Calculated properties

[PBE] β-Mn2V2O7 (space group C2/m) (remark: not the ground state): bulk modulus = 100 GPa
[PBEsol] Co4Fe(001) (space group #12), 10.5 Å thick layer: work function = 4.7 eV
[PBE+D3(BJ)] Mo2NbReS8 (space group #6): volume = 17 Å³ per atom
[PBEsol+U] titanium dioxide (space group #181), fluorine-on-oxygen substitution, 5.56% F doping: net spin moment of the cell = 1 μB, largest spin moment on one atom = 0.344 μB